Computed values

compound & case & functional & remark & result \\
\hline
ZrCp(NMe2)3 adsorbed on Si(100)-(2×1), with one NH2 and one H on each dimer, and every NH2 on the same side of the row & intact molecule, surface coverage 0.85 nm^-2 & r²SCAN+rVV10 & - & net atoms-in-molecules (Bader) charge on the adsorbate 0.01 e; ΔE$_{vac}$ on adsorption -0.40 eV \\
O vacancy near the amorphous-Al$_{2}$O$_{3}$/bixbyite-In$_{2}$O$_{3}$(001) interface & 1.2 Å into the amorphous Al2O3 from interface 1, total charge +2, reaction: H in the O vacancy + H on a nearby anion → the vacancy + H2 & DFT-r2SCAN & one path at one site in one model; the reactants have a lower arrangement; only H's modes are counted; not checked against measurements & ZPE correction to E$_{a}$,fwd with ordinary hydrogen (protium) -0.151 eV; forward-barrier shift from zero-point motion with deuterium -0.107 eV; ΔZPE of the reverse barrier with hydrogen -0.053 eV; zero-point vibrational energy correction to the reverse activation barrier, deuterium isotope -0.038 eV; reaction-energy shift from zero-point motion for ¹H -0.098 eV; zero-point energy correction to the reaction energy, with deuterium -0.069 eV \\
am-InGaZnO$_{4}$ & O atom (bonded to 1 Ga and 2 Zn; 3.73 Å from the defect) at interstitial H (charge +1; as a hydroxyl; nearest metals Ga at 2.4 Å, Zn at 2.6 Å, Ga at 2.6 Å, Ga at 3.1 Å and Zn at 3.1 Å) & DFT-r2SCAN & such values missed their lab check; a learned potential made the glass & C_Q(¹⁷O) 4.65 MHz; asymmetry parameter η of the electric field gradient tensor 0.48 \\
amorphous Ga-Zn oxide (Ga:Zn = 1:1) & O atom (neighbours Ga at 1.83 Å (which has 4 O), Ga at 1.85 Å (4 O), Zn at 1.99 Å (4 O); 2.5 Å from the defect) at interstitial H (charge -1; as H on metal; nearest metals Zn at 1.6 Å, Zn at 1.9 Å, Ga at 2.2 Å, Ga at 3.0 Å and Ga at 3.1 Å) & LAK ΔSCF on r²SCAN geometries & not checked against measurements; a learned potential made the glass; usually not the lowest form at this charge; without the cell's charged background, about 0.2 eV higher per unit of positive charge & O 1s binding energy relative to the average for oxygen in the defect-free film -0.05 eV \\
acetylacetone (enol) adsorbed on α-cristobalite SiO2(101) with 4.9 single silanols per nm² & intact molecule, surface coverage 0.61 nm^-2 & RPBE-D3//r²SCAN+rVV10 & the same calculation in r2SCAN+rVV10 missed its lab check & electronic adsorption energy ΔE$_{ads}$, exothermic negative -0.87 eV \\
second transition state in the aqueous cleavage of the Si-Si bond of SiH3-SiH3 (a cluster model of silicon) by water & 3 further explicit waters, in pure water, direct path with no adduct; at this point: 2 H transfers & B3LYP-D4/C-PCM & - & interatomic distance r(Si-Si) for the bond to the departing group 4.169 Å; magnitude of the unstable-mode frequency 307 cm-1 \\
Al(acac)(CH$_{3}$)* on Ru(10$\bar{1}$5) & acac: acetylacetonate & rev-vdW-DF2 & some starts fell apart, so it may be short-lived & net QTAIM charge on the adsorbate -0.07 e; work function shift on adsorption at 1 adsorbate per 1.35 nm² -0.82 eV; top harmonic vibrational frequency of the adsorbed species 3039 cm-1 \\
atomic fluorine adsorbed on a freestanding monolayer of gray arsenic & - & r²SCAN+rVV10 & not checked against measurements & formation energy for charge state q = 0, with F$_{2}$ gas as the source -1.79 eV \\
amorphous In-Ga mixed oxide with a molar In-to-Ga ratio of 3:1 & In atom (bonded to 6 O; 3.85 Å from the defect) at an O vacancy holding one H (charge -1; as H on metal; the missing O was bonded to 4 In; nearest metals Ga at 1.6 Å, In at 2.2 Å, In at 2.3 Å, In at 2.6 Å and In at 3.7 Å) & HSE06 on r²SCAN geometries & such values missed their lab check, which had only other elements; a learned potential made the glass; it may ionize in a larger cell; metals trap two of the electrons, and in HSE06 such forms are almost never as stable as charge +1 & nuclear quadrupole interaction constant C_Q(¹¹⁵In) -222 MHz \\
CH$_{2}$CH* → CH$_{2}$* + CH* on Al-terminated θ-CuAl$_{2}$(001) & - & harmonic transition-state theory on rev-vdW-DF2 & this method missed its lab check on barriers & lg(k$_{fwd}$/s⁻¹) at 200 °C -2.9; lg(k$_{fwd}$/s⁻¹) at 300 °C -0.1; lg(k$_{fwd}$/s⁻¹) at 400 °C 2.0; log10 of the reverse rate constant in s⁻¹ at 300 °C, per site at unit coverages -3.8 \\
fluorinated m-HfO$_{2}$($\bar{1}$11) at a coverage of 18.3 F atoms nm⁻² & F atom (bonded to Hf of the surface) of reacted F2 (split into 2 × F (on Hf)), adsorbed at a surface density of 0.76 × 10¹⁴ per cm² & PBEsol ΔSCF on r²SCAN+rVV10 geometries & its lab check passed, but had no case like this; the surface is metastable, as it has a lower form; other products may be lower & F 1s core-level binding energy (CLBE, from the surface's pre-adsorption vacuum level, aligned to one measured peak) 692.28 eV \\
amorphous In-Ga mixed oxide with a molar In-to-Ga ratio of 1:5 & O atom (bonded to 2 In and 1 Ga; 2.83 Å from the defect) at an O vacancy (charge 0; the missing O was bonded to 3 Ga; nearest metals Ga at 1.5 Å, Ga at 1.6 Å, Ga at 2.2 Å, Ga at 3.5 Å and Ga at 3.9 Å) & LAK on r²SCAN geometries & such values missed their lab check; a learned potential made the glass & C_Q(¹⁷O) 5.33 MHz \\